When the recoil ejection of Zn(SH) from the surface of zinc-blende ZnS(110), with one H2S for each top Zn, a third of them split into SH and H (COM kick to Zn(SH) along the outward normal, E_recoil = 10.83 eV, 3 Zn-S bonds to slab, group's Zn at depth 2.71 Å from topmost atom, A_cell = 1.22 nm², T = 0 K, one run) is calculated with r²SCAN molecular dynamics, the force pulling the Zn(SH) back (at 12.85 fs) is 1.49 eV/Å, the force pulling the Zn(SH) back (at 22.99 fs) is 2.19 eV/Å, the force pulling the Zn(SH) back (at 35.73 fs) is 2.35 eV/Å, the force pulling the Zn(SH) back (at 48.92 fs) is 2.25 eV/Å, the force pulling the Zn(SH) back (at 62.12 fs) is 2.33 eV/Å and the force pulling the Zn(SH) back (at 77.52 fs) is 2.12 eV/Å.